DFT results

ordered WSe1.5Te0.5 in Pmm2 | optB88-vdW (remark: doubtful: it includes the strain energy of another functional's geometry) | energy relative to the Pmn21 order: -0.679 meV/atom
ordered In0.5Ga0.5As in Aem2 | HSE06 (remark: doubtful: it includes the strain energy of another functional's geometry) | energy relative to the Pmn21 order: -3.838 meV/atom
Cu3PS4 in Pc | LDA (remark: doubtful: it includes the strain energy of another functional's geometry) | energy relative to the Pmn21 order: 131.0 meV/atom
ordered Sn0.5Si0.5O2 in Pmn21, Pm order with 33% unlike pairs | PBE (remark: doubtful: it includes the strain energy of another functional's geometry) | energy relative to the Pmn21 order: 0.018 meV/atom